Simulation summary

Al,F-codoped t-Hf0.5Zr0.5O2 (P42/nmc) with 6.25% Al on the cation sublattice and 3.12% F on the anion sublattice, stress-free, one quasi-random Hf15Zr15Al2O62F2 cell by r2SCAN+rVV10 → effective coordination number of Al 4.6, mean bond length of aluminum atoms 1.859 Å, effective coordination number of Hf 6.5, mean bond length of hafnium atoms 2.129 Å, effective coordination number of Zr 6.5, mean bond length of zirconium atoms 2.139 Å
layered hexagonal (held flat) AlN with Zn on 16.7% of the cation sites and Si on 16.7% of the cation sites, clamped to the wurtzite phase's (0001) plane at +1% biaxial strain, one quasi-random Al32Zn8Si8N48 cell by r2SCAN+rVV10 → effective coordination number of Al 3.5, mean bond length of aluminum atoms 1.839 Å, effective coordination number of Zn 3.6, mean bond length of zinc atoms 1.941 Å, effective coordination number of Si 3.4, mean bond length of silicon atoms 1.725 Å
layered hexagonal AlN alloyed with Zn and Ti (8.33% and 8.33% of the cation sublattice, respectively), flat layers imposed, clamped to the wurtzite phase's (0001) plane at +1% biaxial strain, one quasi-random Al40Zn4Ti4N48 cell by r2SCAN+rVV10 → effective coordination number of Al 3.7, mean bond length of aluminum atoms 1.854 Å, effective coordination number of Zn 3.6, mean bond length of zinc atoms 1.949 Å, effective coordination number of Ti 4.1, mean bond length of titanium atoms 1.911 Å